{"formula": "ionizing electron–CF3COOH collision producing CF3CO + OH⁺ + 2e in the gas phase", "case": "parent molecule: trifluoroacetic acid", "xc": "CCSD(T)//ωB97X-D3(BJ)", "thermochemical threshold energy at 0 K [eV]": 17.56}
{"formula": "gas-phase dissociative electron attachment e⁻ + Hdmpd → dmpd + H⁻", "case": "parent molecule: 2,4-dimethyl-1,3-pentadiene, dmpd: 2,4-dimethylpentadienyl radical", "xc": "B2GP-PLYP-D3(BJ)//ωB97X-D3(BJ)", "remark": "not checked against measurements; spin-contaminated", "thermochemical threshold energy at 0 K [eV]": 3.05}
{"formula": "the gas-phase dissociative ionization e⁻ + MoOBr → MoBr⁺ + O + 2 e⁻", "xc": "r²SCAN-D4//ωB97X-D3(BJ)", "remark": "not checked against measurements", "thermochemical threshold energy at 0 K [eV]": 14.48}
{"formula": "gas-phase dissociative ionization e⁻ + GeH2(py) → GeH(py)⁺ + H + 2 e⁻", "case": "py: pyridine", "xc": "ωB97M-V//ωB97X-D3(BJ)", "remark": "not checked against measurements", "thermochemical threshold energy at 0 K [eV]": 8.67}